| formula | space group | method | result |
|---|---|---|---|
| Sc2O | No. 136 | r2SCAN | E_form -2.08 eV/atom |
| Ba2La2Nd2Mg3HfTa2O18 | No. 2 | r2SCAN | V/N 13.0 Å³ per atom |